Computed values

## Ca4Sb2Se [P-6m2], Sn substituting for Sb, 25% Sn
LDA results
remark: doubtful: the moment doesn't fit the electron count, so bands are partly filled on this k-mesh
net spin moment of the cell: 0.900 μB
largest spin moment on one atom: 0.105 μB

## ordered Ga0.25Sc0.25In0.5N [P1]
PBE results
density: 5.694 g/cm³
mean distance to the nearest neighbour: 2.056 Å
lattice constant a: 6.575 Å
lattice constant b: 6.580 Å
lattice constant c: 6.927 Å
mean distance from In to its 4 nearest neighbours: 2.172 Å

## In4AsSbP2 [Amm2]
PET-OMat-S+D3(BJ) (machine-learned potential) results
volume: 28.6 Å³/atom

## Cu3AlIn2O6 (010) surface [C2/m], film thickness 9.5 Å
PBE results
ionization energy: 4.11 eV

## δ-molybdenum mononitride [P6_3mc], substitutional chlorine impurity at the nitrogen site (Cl(N)) (site 2 of 2), sublattice concentration 1/16
r2SCAN results
substitution energy: 3.73 eV

## Ni (nickel), (111) surface plane, film thickness 4.0 Å
WC results
density of states within about 0.2 eV of the Fermi level: 1.841 states/eV per atom
spin polarisation near the Fermi level: -80.50 %
largest spin moment on one atom: 0.751 μB

## ordered Pt2Ge0.25Si0.75 [Pm]
LDA results
volume: 14.5 Å³/atom

## Al (aluminum) [R-3m], (10-11) surface plane, film thickness 17.5 Å
PBEsol results
density of states within about 0.2 eV of the Fermi level: 0.277 states/eV per atom

## Ge5Si [P3m1], neutral Ge-on-Si antisite, 24-atom cell, Ge-rich
PBEsol results
formation energy: 0.07 eV

## In4GaAlN6 [Cm]
r2SCAN results
mean electron effective mass: 0.11 m_e

## Mg4GaBi [R-3m]
PBEsol results
density of states within about 0.4 eV of the Fermi level: 0.185 states/eV per atom

## TiMoPt2Ni2 (010) surface [Cm], film thickness 6.8 Å
LDA results
density of states within about 0.2 eV of the Fermi level: 1.088 states/eV per atom

## ordered GeAs0.5P0.5 [Cm]
PBE+D3(BJ) results
mean spacing of the layers: 6.211 Å

## MnP (manganese phosphide) [Pnma], (100) surface plane, film thickness 7.8 Å
LDA results
remark: doubtful
work function: 5.16 eV

## L12 PtNi3 (111) surface, film thickness 8.3 Å
PBEsol results
mean distance to the nearest neighbour: 2.505 Å
distance between the film's outermost nuclei: 6.252 Å
shortest distance between two atoms: 2.487 Å

## ordered MgSn0.5Si0.5N2 (100) surface [I-4], film thickness 4.7 Å
PBEsol results
electron affinity: 3.59 eV

## ordered K0.25Na0.75In0.5Al0.5 [P-4m2]
PBE results
remark: doubtful: it includes the strain energy of another functional's geometry
formation energy: 0.08 eV/atom

## LaPd2Zn [P63/mmc], neutral C interstitial, 32-atom cell
PBEsol results
density of states within about 0.4 eV of the Fermi level: 0.453 states/eV per atom

## SnGeTe2 [Cm]
PET-OMat-S (machine-learned potential) results
volume: 30.8 Å³/atom

## alpha-HgI2 [P42/nmc], sheet, 1 layer
LDA results
remark: doubtful
hole mass (harmonic mean over directions): 0.929 m_e

## HfNbCN [R3m], neutral carbon-site vacancy (V(C)), 28 atoms/cell
r2SCAN results
density of states within about 0.4 eV of the Fermi level: 0.353 states/eV per atom

## rock-salt lead telluride [Fm-3m]
PBEsol results
highest zone-centre vibration of the computed cell: 83.86 cm⁻¹

## ordered Mg0.2Cd0.8Se0.6Te0.4 [Cm], substitutional lithium impurity at the cadmium site (Li(Cd)) (site 4 of 4), sublattice concentration 1/12
PBE results
remark: doubtful: it includes the strain energy of another functional's geometry
substitution energy: -0.14 eV

## ordered CdS0.5Se0.5 [Pm], substitutional arsenic impurity at the selenium site (As(Se)) (site 2 of 4), sublattice concentration 1/8
PBE results
substitution energy: 2.03 eV

## In4AlAs2P2Sb [C2]
PBEsol+D3 results
formation energy: -0.22 eV/atom

## YPaO4 [I4_1/amd]
PBEsol results
formation energy: -3.80 eV/atom

## 6H-SiC [P63mc], neutral C-on-Si antisite (site 1 of 3), 48-atom cell, C-rich
PET-OMat-S+D3(BJ) (machine-learned potential) results
formation energy: 3.13 eV

## ordered Ge1.5Sn0.5SiN4 [R-3m]
PBE results
elastic constant C33: 493.8 GPa
elastic constant C44: 154.6 GPa
highest zone-centre vibration of the computed cell: 813.9 cm⁻¹
energy of mixing from Ge3Si3N8 and Ge3Sn3N8 in the R-3m structure: 84.32 meV/atom
Poisson's ratio (Hill average): 0.202
Vickers hardness (empirical estimate): 25.35 GPa

## PbGe7 [Pmm2]
LDA results
density of states within about 0.4 eV of the Fermi level: 0.079 states/eV per atom

## fluorite thorium dioxide, substitutional fluorine impurity at the oxygen site (F(O)), sublattice concentration 1/16
r2SCAN results
substitution energy: 1.63 eV

## Au3Mg2 (0001) surface [P-3m1], film thickness 5.6 Å
PBEsol results
mean distance to the nearest neighbour: 2.667 Å
distance between the film's outermost nuclei: 3.158 Å
shortest distance between two atoms: 2.618 Å

## PtAgCuZn [Pmm2], (110) surface, 11.2 Å film
r2SCAN results
density of states within about 0.2 eV of the Fermi level: 0.358 states/eV per atom